First-principles data

- AlH3(N(CH3)3) adsorbed on Mo(110) precovered with 2.3 acac per nm², 1.75 nm² cell, acac: acetylacetonate: rev-vdW-DF2 (remark: this method missed its lab check on clean surfaces; it may split as it lands; an adsorbed state may be short-lived; the layer has a lower arrangement that the search missed; the clean surface's cell may differ in width) ΔE_ads relative to the clean surface (positive = weaker adsorption) 0.61 eV
- CH2OH adsorbate on Rh(111) with a preadsorbed Me-amd density of 2.5 nm⁻², 1.57 nm² cell, Me-amd: N,N'-dimethylacetamidinate: rev-vdW-DF2 (remark: this method missed its lab check on clean surfaces; the clean surface's cell may differ in width) ΔE_ads relative to the clean surface (positive = weaker adsorption) 0.02 eV
- dmap adsorbed on Al/Ni-terminated NiAl(110) precovered with 2.4 dmap per nm², 1.64 nm² cell, dmap: 1-dimethylamino-2-propoxide: optB88-vdW//rev-vdW-DF2 (remark: the same calculation in rev-vdW-DF2 missed its lab check on clean surfaces; the layer rearranges into a higher form than its reference, and a lower one may exist; the layer has a lower arrangement that the search missed; the clean surface's cell may differ in width) ΔE_ads relative to the clean surface (positive = weaker adsorption) 1.00 eV
- Al(C2H5)3 adsorbate on the IrAl(110) slab with mixed Al–Ir termination and a pre-existing adlayer of 2.9 CH2CHCH2 units per nm², 1.02 nm² cell: RPBE//rev-vdW-DF2 (remark: the same calculation in rev-vdW-DF2 missed its lab check on clean surfaces; an adsorbed state may be short-lived; it may split as it lands; a bond is so stretched that an adsorbate may be little more than its pieces) ΔE_ads relative to the clean surface (positive = weaker adsorption) 1.69 eV